DFT results

MgO, vacancy on the O sublattice (VO), charge +1, spin 1/2, about Oh symmetry, nucleus: Mg with 5 O at 2.01 to 2.09 Å, with the most spin, mean of 6 alike; HSE06; quadrupole coupling eQVzz/h of ²⁵Mg: 5.94 MHz; field-gradient asymmetry η: 0.00; net spin on the atom (in its Voronoi cell): 0.124 electrons; net s spin on the atom (in its PAW sphere): 0.004 electrons; net p spin on the atom (in its PAW sphere): 0.006 electrons; net d spin on the atom (in its PAW sphere): 0.003 electrons